DFT results

orthorhombic Cu₂SiP₂ (No. 47), at 10 gigapascals by r²SCAN -> longest Cu–X distance (X = first-shell neighbor) 2.567 angstrom, volume change -8.198 %
body-centered cubic W by GGA-PBE -> bulk modulus B0 313 GPa [measured: bulk modulus = 311 GPa (bcc, single crystal, 300 K, adiabatic)]
Se (Pmma) by GGA-PBEsol (remark: doubtful) -> average vF 11.53 10⁵ m/s
monoclinic ordered WSe₁.₂₅Te₀.₇₅ (No. 8) by PBE+D3(BJ) -> a-axis length 27.04 angstrom, b lattice parameter 3.359 angstrom, c 5.813 angstrom, density ρ 9.744 g/cm³, nearest-neighbor distance averaged over all atoms 2.583 angstrom, lattice angle β of the conventional cell 102.4 °
rhombohedral GeSi₆ (No. 160), under biaxial strain of +2% in the (0001) plane by TPSS -> hole conductivity effective mass (directional harmonic mean) 0.222 m_e
rhombohedral ordered Sc₀.₈In₀.₂N (No. 166), [112̄0] axis strained uniaxially by +0.5% by LDA -> average volume per atom 11.2 Å³ per atom
Sn2CoZnS4 (P4/mmm) by GGA-PBEsol -> average volume per atom 23.2 Å³ per atom
trigonal Zn₃SiS (No. 156) by GGA-PBEsol -> density of electronic states g(E) within roughly 0.2 eV on either side of the Fermi level 0.171 states/eV per atom